First-principles data

compound	symmetry	system	theory	volume [Å³ per atom]
hexagonal cesium magnesium iodide	P6$_3$/mmc, #194	-	r2SCAN	42.0
tetragonal Rh$_2$PdZn$_3$	P4/mmm, #123	(100)-plane biaxial strain: +0.5%	PBEsol	13.3
CdZn6S7	R3m	-	r2SCAN	20.3
tetragonal Hf$_2$Pd$_3$Ag	P4mm, #99	uniaxial strain ε = +1% along [001]	PET-OMat-S (machine-learned potential)	17.6